Hf2O2STe (P2_1, no. 4)
functional: DFT-LDA
ρ: 9.500 g/cm³
avg. NN distance rNN: 2.261 Å
lattice constant a: 5.760 Å
b-axis lattice constant: 5.748 Å
cell length c: 5.795 Å
interaxial angle β in the conventional cell: 91.76 °

WMnCo2P2 (Pmn2_1, no. 31)
functional: DFT (r2SCAN)
remark: doubtful: it includes the strain energy of another functional's geometry
ΔHf: -0.5 eV per atom

(010)-oriented CaZn3O4 surface (Amm2, no. 38), t_film = 11.8 Å
functional: rSCAN
remark: doubtful: it includes the strain energy of another functional's geometry
γ_surf: 0.9 J/m^2

CaMgC4 (Cm), (010) surface, 7.4 Å film
functional: HSE06@PBE
theoretical VBM–CBM gap: 4.1 eV

Zn3F2Br4 (I4/mmm, no. 139)
functional: PET-MAD-S 1.6 (machine-learned potential)
K0: 39 GPa

(010)-oriented CGeSi4 surface (Imm2, no. 44), t_film = 7.2 Å
functional: DFT (PBE)
remark: doubtful: it includes the strain energy of another functional's geometry
γ_surf: 1.0 J/m^2

(110)-oriented GeSiO4 surface (I4_1md, no. 109), t_film = 6.5 Å
functional: rigid-ion Morse (force field)
γ_surf: 1.9 J/m^2

Sn4S6TeSe (R3m, no. 160)
functional: DFT (PBE)
theoretical VBM–CBM gap: 0.3 eV

(110)-oriented Sc2PtZn surface (Fm-3m, no. 225), t_film = 4.6 Å
functional: DFT (PBE)
remark: doubtful: it includes the strain energy of another functional's geometry
γ_surf: 1.2 J/m^2

defect chalcopyrite ZnGa2Te4 (I-4, no. 82), Pb_Ga (site 1 of 2), 1 out of 10
functional: DFT (PBE)
remark: doubtful
ΔE_sub: 1.0 eV

TaNbC2 (P-6m2, no. 187)
functional: PET-OMAD-S (machine-learned potential)
ΔHf: -0.4 eV per atom

Cd3Hg2ZnTe6 (P3m1, no. 156)
functional: HSE06+D3(BJ)
theoretical largest spacing between adjacent energy levels near the Fermi level: 0.792 eV
theoretical ε(lowest unoccupied) − ε(highest occupied): 0.792 eV

PtPb4 (Ccce, no. 68)
functional: optB88-vdW
remark: without LO-TO splitting
top zone-centre optical mode: 102 cm⁻¹

Au3NbSeS3 (R3m)
functional: PET-OMAD-S (machine-learned potential)
K0: 40 GPa

rock-salt KCl (Fm-3m), Rb substituting for K, 1 in 16
functional: PW91
remark: doubtful: it includes the strain energy of another functional's geometry
ΔE_sub: 0.1 eV

SnGeSi (Cm), (010) surface, 4.2 Å film, hydrogen-capped
functional: DFT (PBEsol)
EA: 3.1 eV

(11-20)-oriented CrN surface (P-6m2, no. 187), t_film = 6.6 Å
functional: DFT (PBE)
remark: doubtful
D(E) averaged from about 0.2 eV below to about 0.2 eV above EF: 0.926 states/eV per atom

Ga2SeS (P3m1, no. 156)
functional: HSE06@PBE
theoretical VBM–CBM gap: 1.9 eV

WMoSe2Te2 (P-6m2), neutral W interstitial, 24-atom cell, from the pure elements
functional: DFT (PBE)
remark: doubtful: it includes the strain energy of another functional's geometry
defect formation energy: 4.7 eV

Fe2AsCl (P4mm, no. 99), 2D sheet, 2L
functional: rev-vdW-DF2
energy of cleavage: 0.4 J/m^2

(11-20)-oriented rhombohedral GeTe surface, t_film = 4.2 Å
functional: PBE0@PBE
theoretical VBM–CBM gap: 1.4 eV
lab value: bulk GeTe (R3m): optical gap = 0.5 eV

Zn3In2S6 (P3m1, no. 156), Al_Zn (site 3 of 3), 1 out of 9
functional: r2SCAN+D3(BJ)
ΔE_sub: 0.8 eV

monoclinic InGaO3 (C2/m)
functional: DFT (PBEsol)
remark: doubtful: it includes the strain energy of another functional's geometry
ΔHf: -1.7 eV per atom

Si2GeSn (P3m1), (11-20) surface, 8.2 Å film, hydrogen-capped
functional: DFT-LDA
EA: 3.6 eV